DFT results

trirutile O6Sb2Zn by r2SCAN shifted to the HSE06 gap → real part of the refractive index at 589 nm with the electric field perpendicular to c 1.98, n (E ∥ c, λ = 589 nm) 2.06
ClInK6Te4 (space group P63mc) by r2SCAN+rVV10 → energy separation ΔE to the next valence band 0.12 eV
HfPd14V (space group P4/mmm) by r²SCAN → shortest V–Pd distance 2.73 Å, closest Pd–Pd contact distance 2.74 Å, shortest Hf–Pd distance 2.76 Å
Ge6Ir4Y (space group I-42m) by r²SCAN → mean Bader basin volume V_Bader of Y 15.0 Å³, mean Bader basin volume V_Bader of Ir 20.6 Å³, mean Bader basin volume V_Bader of Ge 16.3 Å³
orthorhombic AlF6Li3 by r²SCAN → 3p orbital population per Al atom (occupied states) 0.5, occupied Al 3p band center relative to the valence band maximum -2.93 eV, 2p orbital population per F atom (occupied states) 5.8, occupied F 2p band center relative to the valence band maximum -1.55 eV
AlGe4Pd3Sr2 (space group P-4m2) by r²SCAN → strontium 4d density of states at the Fermi energy per eV per strontium atom 0.33, palladium 4d density of states at the Fermi energy per eV per palladium atom 0.28, aluminum 3p density of states at the Fermi energy per eV per aluminum atom 0.14, germanium 4s density of states at the Fermi energy per eV per germanium atom 0.059, germanium 4p density of states at the Fermi energy per eV per germanium atom 0.48
PdO2 (space group Cmce) by r2SCAN+rVV10 → ΔE_hull 40 meV per atom, cohesive energy 3.85 eV atom⁻¹, crystal density 6.65 g/cm^3; vs expt.: PdO2 (rutile, P42/mnm): density 7.44 g/cm³ (powder, pycnometric)
CaAg4Au (space group F-43m) by r²SCAN → ħω_p 5.62 eV, root mean square (RMS) electron velocity on the Fermi surface 8.09 ×10⁵ m/s, ρλ 14.0 ×10⁻¹⁶ Ω m²
Br4GaIPb (space group C2/m) by r2SCAN+rVV10 → 5p orbital population per I atom (occupied states) 5.2, occupied I 5p band center relative to the valence band maximum -0.74 eV, 4p orbital population per Br atom (occupied states) 5.3, occupied Br 4p band center relative to the valence band maximum -1.61 eV
Sb3Ti2Zr (space group Pmc21) by r²SCAN → bulk modulus K 88 GPa
HoRh2Ge2 (space group I4/mmm) by r²SCAN → avg. Bader charge (Ho) 1.69 e, avg. Bader charge (Rh) -0.69 e, avg. Bader charge (Ge) -0.16 e
BaPd6Au6 (space group Immm) by r²SCAN → density of states at the Fermi level 0.47 per eV per atom